First-principles data

Crystal & Case & Method & Remark & Ground-state-site segregation energy from an interstitial site in bulk TaN (negative if energetically favourable) [eV] \\
\hline
Cu interstitial at the (11-21) twin boundary in WC-type TaN & 0.66 nm² per solute atom & DFT-r2SCAN & not checked against measurements & -3.64 \\